First-principles data

Calculations on Ge₂Sb₄Se₃Te₅ (Cm, no. 8) with r2SCAN meta-GGA (remark: doubtful) yield an average electron effective mass of 0.24 m_0.
With DFT (PBEsol), we obtain for AlInGa₂O₆ (Cm, no. 8) an average electron effective mass of 0.24 m_0.